formula & case & method & remark & outward dipole moment of the cell at the transition state relative to the unreacted surface [e Å] & Hirshfeld net atomic charge of the reacting oxygen in the activated complex [e] & Hirshfeld net atomic charge of the reacting hydrogen in the activated complex [e] & Hirshfeld net atomic charge of the reacting titanium in the activated complex [e] & Hirshfeld net atomic charge of the reacting nitrogen in the activated complex [e] \\
\hline
2×1-reconstructed silicon (100) surface with each dimer capped by one OH and one H, every OH at the same end along the row & reaction O-H* + O-Ti(NMe2)3* → (O)2Ti(NMe2)2* + HNMe2 (later ligand exchange; following O-H* + Ti(NMe2)4 → O-Ti(NMe2)3* + HNMe2; the grafted Ti is bonded to one O of the surface), calculated in a cell of 1.18 square nanometers & r²SCAN+rVV10 & the saddle covers only part of the step & 0.47 & -0.41 & 0.07 & 0.89 & -0.16 \\